According to RPBE-D3//r2SCAN+rVV10, ZrCp(NMe2)3 adsorbed on amorphous SiO2 with 4.1 OH per nm² (non-dissociative adsorption, θ = 0.69 nm⁻²) (remark: the same calculation in r2SCAN+rVV10 missed its lab check; one small patch, and a learned potential made the glass; the surface is metastable, as it has a lower form; at best metastable, as a reacted form is lower in r2SCAN+rVV10) has an electronic adsorption energy ΔE_ads, exothermic negative of -1.32 eV.
According to RPA+rSE@PBEsol//r2SCAN+rVV10, SiCl4 at the mono-Cl-terminated Si(111) surface, one Cl per topmost Si (non-dissociative adsorption, θ = 0.87 nm⁻²) (remark: not checked against measurements) has an electronic adsorption energy ΔE_ads, exothermic negative of -0.30 eV.
At the r2SCAN+rVV10 level, TiCl4 on non-crystalline Al2O3 with 7.2 F per nm² (non-dissociative adsorption, θ = 0.90 nm⁻²) (remark: not checked against measurements; partly dissociated, with a bond stretched by over 18%; one small patch, and a learned potential made the glass; the surface is metastable, as it has a lower form; a bond of the surface opens) shows an electronic adsorption energy ΔE_ads, exothermic negative of -1.62 eV.
According to ωB97M-V//r2SCAN+rVV10, EtSH adsorbed on amorphous HfO2 with 6.7 F per nm² (coverage 0.84 per nm², intact) (remark: not checked against measurements; one small patch, and a learned potential made the glass; the surface is metastable, as it has a lower form) has an electronic adsorption energy ΔE_ads, exothermic negative of -1.12 eV.